a shorted capacitor of polar (Pca21) ZrO2 (001) between CoAl(110) electrodes, 8 cation planes thick, CsCl-type CoAl strained to fit the film, abrupt single-domain model, polarization counted from cubic fluorite, polarized from bottom to top, with one O moved from the film's outermost layer into the electrode at the bottom interface, one per 80 Å², neutral cell / r2SCAN+rVV10 (remark: not checked against measurements; the electrode is strained by up to 6.5%) / relaxed distance from the displaced O to its nearest Al neighbor 1.83 Å
the reaction Sc(N(CH3)2)3* → Sc(N(CH3)2)2* + N(CH3)2* on Al/Sc-terminated Al3Sc(111) precovered with 3.4 N(CH3)2 per nm², 2.03 nm² cell / RPBE//rev-vdW-DF2 (remark: the layer rearranges into a higher form than its reference, and a lower one may exist; an adsorbed state may be short-lived; the reactant is unbound in this method, so this means little) / activation energy (Ea) relative to the adsorbed reactant state 0.54 eV
WF6 adsorbed on Si-terminated tetragonal WSi2(112) precovered with 4.8 I per nm², 1.24 nm² cell / RPBE//rev-vdW-DF2 (remark: the same calculation in rev-vdW-DF2 missed its lab check on clean surfaces) / binding energy to the surface (negative if bound) 0.13 eV
MFM capacitor at 0 V (ferroelectric: Pca21 Hf0.5Zr0.5O2 (111), both electrodes: Rh (111)), 6 cation planes thick, ordered alloy, fcc Rh strained to fit the film, abrupt single-domain model, polarization counted from cubic fluorite, with 1/2 O added for each outermost cation at its top interface, at the bottom electrode / LDA on r2SCAN+rVV10 geometries (remark: the same calculation in r2SCAN+rVV10 missed its lab check; includes any change in the interface's bonding) / ΔφBn on switching P from pointing toward the electrode to pointing away from it -0.02 eV
first transition state in the aqueous cleavage of the Si-B bond of Si(OH)3-BH3⁻ (a cluster model of boron-doped silicon) by F⁻, 3 further explicit waters, etchant at 1 mol/L, dissociative path; at this point: H transfer / ωB97M-V/SMD//B3LYP-D4 (remark: continuum solvation is poor at so high a charge) / Wiberg bond order (WBO) of the silicon–boron bond to the leaving group 0.84 / intrinsic atomic orbital partial charge on the central silicon atom 1.62 e / IAO partial charge of the leaving boron atom -0.69 e
Ga-site vacancy close to the interface of Si3N4 on the polar Al0.25Ga0.75N faces, Al0.25Ga0.75N side of interface 1 (metal face (0001), against Si3N4), 5.8 Å deep, coordinated by 4 N / TASK (remark: one site in one model; one charge is only metastable; the defect moves or rebonds away from this site; the same calculation in HSE06 missed its lab check) / Et − Ev (+4/+3), Al0.25Ga0.75N -0.07 eV / Et − Ev (+1/0), Al0.25Ga0.75N -0.19 eV
GaP, Te on the P site next to H at an interstitial site, charge 0, atom: P with 4 Ga at 2.34 to 2.36 Å, 2.9 Å from the defect / PBEsol ΔSCF on r2SCAN geometries (remark: such values missed their lab check, which had only other elements; one k-point can split like atoms by about 0.3 eV) / change in phosphorus 2p binding energy from its perfect-crystal value -0.16 eV
H-terminated Ge(110) (one H per top Ge atom) with 4.4 H per nm² additionally adsorbed, A = 1.36 nm² per surface cell / r2SCAN+rVV10 (remark: a rebuilt layer, which a real surface needn't reach) / mean atoms-in-molecules (AIM) charge by Bader partitioning for added H with Ge coordination number 1 -0.31 e / d_H-Ge (avg.), added H bound to 1 Ge 1.531 Å